Computed values

HSE06 on r2SCAN geometries run on a-InGaZnO (In:Ga:Zn = 1:2:1), O atom (bonded to 1 In and 2 Ga; 3.26 Å from the defect) at an O vacancy (charge 0; the missing O was bonded to 1 In, 2 Ga and 1 Zn; nearest metals Ga at 1.6 Å, In at 1.6 Å, Zn at 1.9 Å, Ga at 3.2 Å and Ga at 3.2 Å) (remark: such values missed their lab check; a learned potential made the glass; includes a lasting rearrangement of the glass) finished: ¹⁷O quadrupolar coupling constant C_Q = 5.86 MHz